DFT results

C2H8CdI2N4S2 in P21/c
functional: r2SCAN+D3(BJ)
orientationally averaged effective hole mass (harmonic average): 1.306 m_0

magnesium manganese selenide MgMnSe2 in P-4m2
functional: TASK
orientationally averaged effective hole mass (harmonic average): 0.547 m_0
largest on-site spin moment: 4.465 μB